DFT results

- USi [Pnma]: r2SCAN meta-GGA formation energy -0.4 eV/atom; vs measured: formation enthalpy = -80.3 kJ/mol (orthorhombic)
- (NH4)2CsCr(O2)4 [I-42m]: r2SCAN meta-GGA (remark: the magnetic order is undecided) net magnetic moment 0.1 μB/atom
- TiVH4 [P4/mmm], without spin polarization: r2SCAN meta-GGA density 4.31 g/cm³, cohesive energy 3.50 eV/atom, states at Fermi level 0.47 per eV per atom
- NbPdSi [Pnma]: r2SCAN meta-GGA net magnetic moment 0.0 μB/atom